When boron trapped by the nitrogen vacancy in TiAlN2 in I4_1/amd, No. 141 is calculated with PBEsol on rescaled r²SCAN geometries (remark: not checked against measurements), the log10 of the vacancies per host atom needed to trap half of the B (100 °C) is -68.3, the log10 of the vacancies per host atom needed to trap half of the B (400 °C) is -37.8 and the log10 of the vacancies per host atom needed to trap half of the B (800 °C) is -23.6.